When the gas-phase dissociative electron attachment e⁻ + As(NHMe)3 → As(NHMe)2⁻ + NHMe is calculated with CCSD(T)//ωB97X-D3(BJ) (remark: not checked against measurements), the 0 K thermochemical threshold energy is 1.97 eV.
We ran PBEsol on the band of the C-C stretch of CH3 bonded to C (mixed with the rock of CH3 bonded to C; the higher in wavenumber of 2 such; 2 modes per cell) at the reacting site after the step O-H* + Hf(NEtMe)4 → O-Hf(NEtMe)3* + HNEtMe on 2×1-reconstructed (100) face of silicon with each row consisting of identically oriented OH–Si–Si–H dimers (1.2 nm² cell) (remark: not checked against measurements; the product may have lower forms; rough, from few k-points) and found that its absolute IR intensity A per cell (E ∥ surface, both directions summed) is 7.1 km/mol.
When SiHCl3(a) → SiHCl2(a) + Cl(a) on Si-terminated NbSi2(10-12) predosed to a coverage of 16.3 F atoms/nm² (1.53 nm² cell) is calculated with rev-vdW-DF2 (remark: this method missed its lab check on clean surfaces' barriers; the layer has a lower arrangement that the search missed; the barrier may be too high, as the path starts above the reactants' lowest state; the surface itself rearranges; the layer rearranges into a higher form than its reference, and a lower one may exist; may include a further rebuilding of the surface; the clean surface's value is doubtful), the transition-state energy relative to that on the clean surface, both referenced to the gas phase is 4.25 eV.
We ran PBEsol ΔSCF on r2SCAN+rVV10 geometries on a C atom (bonded to N and 3 C; C-N 1.47 Å, C-C 1.53 Å) of intact adsorbed Mo(NtBu)2(NMe2)2 on clean Ru(0001) surface (coverage 0.63 per nm²) (remark: not checked against measurements; partly dissociated, with a bond stretched by over 18%) and found that its core-level C 1s binding-energy shift (relative to C bonded to N and 3 C in gaseous Mo(NtBu)2(NMe2)2, after adding the adsorbate-free surface's work function) is 0.12 eV.
We ran PBEsol on HSE06 geometries on the Sc–Hf complex (Sc_Al–Hf_Al) in w-AlN (charge -1, spin 1, about Cs symmetry, nucleus: Sc with 4 N at 2.09 to 2.15 Å, part of the defect, 2.79 Å from the atom with the most spin) (remark: transition-metal guests' couplings missed their lab check; the orbital term is left out, and may be large) and found that its isotropic ⁴⁵Sc hyperfine coupling constant A_iso is 5.02 MHz and its axial ⁴⁵Sc HFC parameter b (A_∥ = A_iso + 2b) is 8.12 MHz.
When the etch step *TaOCl + *Cl → TaOCl2(g) (the Ta is an adatom, and takes Cl from the terrace) on Ta(110) with 4.9 Cl/nm² on the terrace (1.23 nm² cell) is calculated with r2SCAN+rVV10 (remark: not checked against measurements; the open-shell product is less sure), the overall barrier height with desorption, max(E_j − E_i) for state j after state i is 5.26 eV.
When the decomposition of surface-bound Ir(CH2CHCH2)(CO)3 to surface-bound Ir(CH2CHCH)(CO)3 and H on Ir(211) with 7.7 coadsorbed CO per nm² (1.82 nm² cell) is calculated with harmonic transition-state theory on RPBE//rev-vdW-DF2 (remark: an adsorbed state may be short-lived; it may split as it lands; only an estimate, as no saddle converged; may be too fast, as any rise to the separated fragments isn't counted; the reactant is unbound in this method, so this means little), the lg(k_fwd/s⁻¹) at 200 °C is 5.1, the lg(k_fwd/s⁻¹) at 300 °C is 6.6 and the lg(k_fwd/s⁻¹) at 400 °C is 7.7.
We ran transition-state theory on rev-vdW-DF2//r2SCAN+rVV10 on the reaction GaCl3(g) + H* → GaCl2* + HCl(g) (exchange with a surface group; the molecule's Cl atom bonds to the surface group's H atom, and the rest of the molecule stays on the surface) at a surface N atom on H/InN(000-1) (H on three top atoms in four, 1.30 nm² cell) (remark: not checked against measurements; the products lie above the transition state; the saddle may be that of another motion) and found that its log10 of the rate coefficient in s⁻¹ for crossing the barrier out of the adsorbed state at 400 °C is -5.4, its log10 of the rate coefficient in s⁻¹ for crossing the barrier out of the adsorbed state at 550 °C is -1.8 and its log10 of the rate coefficient in s⁻¹ for crossing the barrier out of the adsorbed state at 700 °C is 0.7.